{"compound": "thermal ALD cycle Mo(C6H6)2 / purge / N2H4 / purge for Mo on Mo(110)", "system": "doses: 10 Pa for 2 s then 100 Pa for 10 s, with 5 s purges", "method": "a mean-field microkinetic model on r2SCAN+rVV10//rev-vdW-DF2 (worse than guessing on published processes)", "remark": "this model missed its lab check; the model has no sink for the precursor's carbon, so any that stays limits growth; saturation is unsure, as dense layers rebuild the surface; no growth of Mo, with solid C favoured; that may be false, as this functional puts deposition too far uphill", "net Mo loading per cycle at T = 300 °C [atoms/nm²]": 0.00}